Simulation summary

orthorhombic CaIrAu (space group Imma) was studied in r²SCAN+rVV10, where its DOS near EF (about ±0.4 eV) equals 0.619 states/eV per atom.

K3Ba6BiSb2O3 (space group C2/m) was studied in HSE06, where its ρ_calc equals 5.162 g/cm³, its nearest-neighbor distance averaged over all atoms equals 2.893 Å, its lattice parameter along the a axis equals 13.06 Å, its unit-cell edge length b equals 7.643 Å, its lattice constant c equals 9.296 Å and its conventional-cell β equals 91.14 degrees.

Within MACE-MPA-0 (machine-learned potential), RuPtNi2 (space group I-4m2) is found to have a cell volume per atom of 13 A^3/atom.

a tetragonal Cr2Fe5(001) slab (space group I4/mmm) (9.6 Å film) was studied in r²SCAN, where its nearest-neighbor distance averaged over all atoms equals 2.470 Å, its z_max − z_min of the slab's atomic positions equals 8.575 Å and its shortest interatomic contact equals 2.469 Å.

Within HISS+SOC, a slab cut parallel to the (010) plane of Ni2GaP (about 8 Å thick (on the ordered crystal's own axes)) is found to have a DOS near EF (about ±0.2 eV) of 0.348 states/eV per atom.

A neutral Zr-on-Sn antisite (site 3 of 4) in ZrSn4S4Se6 (space group P3m1) (45-atom cell, from the pure elements) was studied in LDA (remark: doubtful: it includes the strain energy of another functional's geometry), where its E_form equals -2.2 eV.

rhombohedral RbAcIn2Br6 (space group R3) was studied in HSE06, where its theoretical widest gap in the density of states around EF equals 3.966 eV and its theoretical occupied-unoccupied gap equals 3.966 eV.

A Si dopant on an Al site (7-fold site) in rhombohedral Mg3Ag2Al7 (space group R-3m) (1 in 28) was studied in r²SCAN+SOC (remark: doubtful), where its DOS near EF (about ±0.4 eV) equals 0.314 states/eV per atom.

The (100) surface of K2HOBr (space group P21/m) (6.3 Å film) was studied in HISS+SOC, where its theoretical band-gap energy equals 5.3 eV.

Within r²SCAN, tetragonal YSc4Ir5 (space group P4/mmm) is found to have a lattice parameter along the a axis of 3.176 Å and a lattice constant c of 17.04 Å.

Within HSEsol, tetragonal Zr2Ir2NiCuAl2 (space group P-4m2) is found to have a bulk modulus of 196 GPa.

Within HISS+SOC, an orthorhombic TiW2NbO8(100) slab (space group Cmmm) (10.1 Å film) is found to have a theoretical band-gap energy of 0.0 eV.